Calculated properties

trigonal Bi1 O6 Pt1 Ti1 (P-3) by r2SCAN+rVV10 -> net spin moment 0.00 μB per atom
orthorhombic Cu5 S1 Si2 (Cmcm) by r2SCAN meta-GGA -> net spin moment 0.00 μB per atom
rhombohedral Ag1 Ho1 O2 (R-3m) by r2SCAN meta-GGA (remark: 4f moments left out) -> net spin moment 0.00 μB per atom
hexagonal CsMgCl3 (P63/mmc) by r2SCAN meta-GGA -> net spin moment 0.00 μB per atom
trigonal Be3 O4 Ru9 (P3m1) by r2SCAN meta-GGA -> net spin moment 0.00 μB per atom
Hf3Fe3Ga2Si (P-62m) by r2SCAN meta-GGA -> net spin moment 0.00 μB per atom
LiNiOF (Pmc21) by r2SCAN+U -> net spin moment 0.00 μB per atom
rhombohedral Ag1 Mo1 S1 Sb1 (R3m) by r2SCAN+rVV10 -> net spin moment 0.00 μB per atom